Simulation summary

C1 (CaF2-type) CoSi$_{2}$ with P substituted on Si sites at the Σ11 (113)[1$\bar{1}$0] symmetric tilt grain boundary, one solute atom per 0.94 nm² by RPBE (remark: not checked against measurements; the fracture surfaces are metastable) -> Rice-Wang ΔW$_{sep}$ per solute, most favorable free-surface site on either side of the fracture (< 0 embrittling) -0.63 eV
0.5 ML O(3-fold hollow)/Mo(110)-(2×1), C atom (in C2H5; bonded to 3 H and C) of reacted AlEt3 (split into C4H10Al (on O) and C2H5 (on Mo)), coverage 0.89 per nm² by r2SCAN+rVV10 (remark: other products may be lower) -> shortest C–H bond length 1.09 Å, maximum bond distance r$_{max}$(C–H) 1.10 Å, C-C bond distance 1.52 Å, z coordinate relative to the highest non-hydrogen atom of the slab without adsorbate 1.7 Å
amorphous In-Ga-Zn oxide (In:Ga:Zn = 1:1:2), O atom (bonded to 1 In and 2 Zn; 3.50 Å from the defect) at an O vacancy (charge 0; the missing O was bonded to 1 In and 3 Zn; nearest metals In at 1.6 Å, Zn at 1.8 Å, Zn at 2.3 Å, Zn at 2.4 Å and Ga at 3.6 Å) by HSE06 on r2SCAN geometries (remark: such values missed their lab check; a learned potential made the glass) -> oxygen-17 quadrupolar coupling C_Q 4.53 MHz
amorphous In-Ga-Zn oxide (In:Ga:Zn = 2:1:2), In atom (bonded to 6 O; 3.79 Å from the defect) at interstitial H (charge -1; as a hydroxyl; nearest metals Zn at 2.5 Å, In at 2.6 Å, Ga at 2.6 Å, Zn at 2.6 Å and Zn at 2.7 Å) by r²SCAN (remark: such values missed their lab check, which had only other elements; a learned potential made the glass; it may ionize in a larger cell; metals trap two of the electrons, and in HSE06 such forms are almost never as stable as charge +1) -> QCC C_Q for In-115 -268 MHz, electric-field-gradient (EFG) asymmetry η 0.23
aqueous conversion of [MoO2(C6H5O2)(OH)(H2O)] (octahedral, singlet, ligand bound by 1 phenolic O and 1 phenolic OH, protonated at coordinated phenolic O) to [MoO2(C6H5O2)(OH)(H2O)2] (octahedral, singlet, ligand bound by 1 phenolic O, protonated at phenolic O), balanced by liquid water; ligand, in any protonation state: catecholate by ωB97M-V/SMD//B3LYP-D4 with 12 explicit outer waters and a learned potential's vibrations (remark: not checked against measurements; unsure by about 10 kJ/mol) -> standard free energy change ΔG° at 25 °C 37.0 kJ mol⁻¹
4H-silicon carbide (space group P6$_{3}$mc), P at the Si position (PSi), 4H polytype, quasi-cubic (k) Si site, charge +1, no free-carrier scattering, 1e20 defects/cm³ by r2SCAN + T-matrix and Boltzmann transport (remark: this method missed its lab check on dopants that give free carriers; the defect's scattering is probably a little low) -> lattice thermal conductivity perpendicular to the c axis at 300 K 442 W/(m·K), phonon thermal conductivity parallel to the c-axis at T = 300 K 357 W/(m·K)
non-crystalline Si$_{3}$N$_{4}$ with 4.3 surface NH$_{2}$ and 4.3 surface NH per square nanometer, reaction [C4H7O2]* + MoCl5 → Cl* + [C4H7O2]MoCl4 at a full inhibitor layer of butanoic acid (bound by nPrCOOH + NH2* → C4H7O2* + NH3; 4.3 per nm²), 1.16 nm² cell by r2SCAN+rVV10 (remark: not checked against measurements; a structure isn't fully relaxed; from a constrained structure, not a true saddle; its edge-sharing tetrahedra may be unusually reactive; one patch of a glass that a learned potential made; other bonds change too; the slab has a lower form) -> transition-state energy relative to the separated reactants 3.62 eV
amorphous InGaZnO4, O atom (bonded to 2 In, 1 Ga and 1 Zn; 2.86 Å from the defect) at interstitial H (charge +1; as a hydroxyl; nearest metals In at 2.5 Å, In at 2.7 Å, Ga at 2.7 Å, Ga at 2.9 Å and In at 3.1 Å) by HSE06 on r2SCAN geometries (remark: such values missed their lab check; a learned potential made the glass) -> oxygen-17 quadrupolar coupling C_Q 2.66 MHz
an N vacancy near the interface of Si3N4 on the polar faces of GaN, 3.7 Å into the amorphous Si3N4 from interface 1, the Ga face, (0001), of GaN against Si3N4, at a site bonded to 3 Si by HISS (remark: one site in one model; shallow levels aren't counted; the defect moves or rebonds away from this site; includes a wider rearrangement of the stack) -> stable charge state q at E$_{F}$ = E$_{V}$ (GaN) 1 e, stable charge q at the GaN conduction-band edge Fermi level position -1 e
polar orthorhombic (Pca21) HfO2, clamped to the polar phase's (101) plane at -2% biaxial strain, in its own lowest orientation by DFT-LDA (remark: not checked against measurements) -> total energy relative to the ferroelectric orthorhombic (Pca2_1) film 0.0 meV per formula unit
N vacancy near the pseudomorphic Al$_{0.25}$Ga$_{0.75}$N/GaN(0001) interface, 1.6 Å into the Al0.25Ga0.75N from interface 2, the N face, (000-1), of GaN against Al0.25Ga0.75N, at a site bonded to 1 Al + 3 Ga by r²SCAN (remark: one site in one model; one charge is only metastable; the same calculation in HSE06 missed its lab check) -> (+3/+2) charge transition level above the VBM of GaN -0.10 eV, (+3/+1) charge transition level above the VBM of GaN -0.11 eV, (+2/+1) charge transition level above the VBM of GaN -0.13 eV, (+1/0) charge transition level above the VBM of GaN 2.47 eV, (0/-1) charge transition level above the VBM of GaN 2.72 eV
B-tantalum pentoxide (space group C2/c), Re at the Ta position (ReTa) by HSE -> emission linewidth at 300 K for hole capture by the +1 charge state 0.72 eV
a 2-atom Ru cluster on TiN(111), with a full layer of NH in the places of the next N, lowest heaped or upright form by r2SCAN+rVV10 (remark: an idealized termination) -> shortest Ru-Ru bond length in the cluster 2.17 Å, d$_{min}$(N_surf) 2.04 Å, net Bader charge of the cluster 0.20 e, total Hirshfeld spin moment of the cluster 1.6 Bohr magnetons, E$_{adh}$ (vs. isolated cluster at its as-adsorbed geometry, positive if bound) 2.79 eV
ZrO$_{2}$ glass, one Ne atom, at one cell's bottleneck, in a ring of 4 Zr and 4 O atoms, centred 0.75 Å from the nearest atom of the undisturbed glass, closest contact Ne to O 2.28 Å, at the transition state by r2SCAN+rVV10 (remark: a learned potential made the glass; bonds of the glass change) -> highest harmonic normal-mode frequency of the gas species with the glass network fixed 390 cm-1, 2nd highest harmonic frequency of the guest (host atoms fixed) 310 cm-1
MgO (space group Fm-3m), interstitial C, in the lowest form on its migration path by HSE (remark: not checked against measurements) -> defect relaxation volume in charge state +4 at E$_{F}$ = E$_{VBM}$ 26.1 Å^3, ΔV$_{rel}$ (q = +4, E$_{F}$ = E$_{C}$) 67.5 Å^3
reaction Ru(C6H6)(chd)* + O* → Ru(C6H6)* + cyclo[CH(O)CH2CH2CHCHCH]* on Ru(0001), chd: 1,3-cyclohexadiene by rev-vdW-DF2 (remark: this method puts whole depositions too far uphill) -> reaction energy for separately adsorbed reactants and products -1.41 eV
one adsorbed Cu atom on an W(100) substrate by transition-state theory on RPBE with r2SCAN+rVV10's prefactor (remark: the same calculation in r2SCAN+rVV10 missed its lab check on barriers) -> single-path hopping rate in the most favourable direction at 25 °C 10000 s⁻¹, single-path hopping rate in the most favourable direction at 100 °C 520000 s⁻¹, single-path hopping rate in the most favourable direction at 250 °C 4.8e+07 s⁻¹, single-path hopping rate in the most favourable direction at 400 °C 5.8e+08 s⁻¹
H substituting for one Rh atom in the first layer of the Rh(111) surface, H sits at the side of the vacancy, whose formation is included by rev-vdW-DF2 -> signed vertical distance of H above the clean slab's top atoms 0.82 Å, H offset from the lattice site 1.78 Å, r(H–nearest Rh) 1.76 Å, Bader effective charge of H -0.14 e, maximum atomic displacement d$_{max}$ in the host 0.04 Å
α-quartz SiO$_{2}$(0001) with a geminal silanol density of 9.7 nm⁻², after 6.3 nm⁻² of surface OH was swapped for Cl, 1.44 nm² cell by RPBE//r2SCAN+rVV10 -> change in vacuum level on surface modification, aligned to the potential in the slab interior 0.46 eV
SiFI2 adsorbed on the Si-terminated NiSi2(111) surface by optB88-vdW//rev-vdW-DF2 (remark: the same calculation in rev-vdW-DF2 missed its lab check) -> E$_{f}$ (vs. HF(g), SiH$_{4}$(g), HI(g), H$_{2}$(g)) -3.78 eV
RuSi (ruthenium monosilicide) (space group Pm$\bar{3}$m), B interstitial (B$_{i}$), most stable site, B next to 2 Si and 4 Ru, B taken from B2H6 with release of H2 by r²SCAN (remark: not checked against measurements) -> heat of solution without zero-point correction 2.90 eV, ZPE-corrected solution energy 2.60 eV
a-In–Ga–Zn–O with cation ratio In:Ga:Zn = 2:1:1, In atom (bonded to 5 O; to 6 O without the defect; 3.28 Å from the defect) at interstitial H (charge -1; as H on metal; nearest metals Ga at 1.5 Å, In at 2.3 Å, In at 2.9 Å, In at 3.1 Å and In at 3.3 Å) by r²SCAN (remark: such values missed their lab check, which had only other elements; a learned potential made the glass; usually not the lowest form at this charge; includes a lasting rearrangement of the glass) -> QCC C_Q for In-115 -197 MHz, electric-field-gradient (EFG) asymmetry η 0.80
Σ41 (443)[1-10] symmetric tilt grain boundary in diamond-cubic Si by HSE (remark: not checked against measurements) -> σ$_{GB}$ (grain boundary energy) 0.470 J/m²
freestanding GaN thin film with (11$\bar{2}$0) orientation and 11 cation layers derived from the wurtzite structure (P63mc), bare by r2SCAN+rVV10 (remark: not checked against measurements) -> cation layer 1–2 spacing (surface layer = 1, avg. of both sides) 1.336 Å, cation layer 2–3 spacing (surface layer = 1, avg. of both sides) 1.657 Å, cation layer 3–4 spacing (surface layer = 1, avg. of both sides) 1.572 Å, cation layer 4–5 spacing (surface layer = 1, avg. of both sides) 1.597 Å, cation layer 5–6 spacing (surface layer = 1, avg. of both sides) 1.590 Å